Formula, Symmetry, Case, Functional, Result
monoclinic CoPtSe4, "P2/m, #10", "free-standing 2D crystal, 2 ML", PBEsol, vacuum work function 5.39 eV
tetragonal MgIn12Sn3, "P4/mmm, #123", -, HSE06, mean density of states in a window of roughly ±0.4 eV centred on EF 0.387 states/eV per atom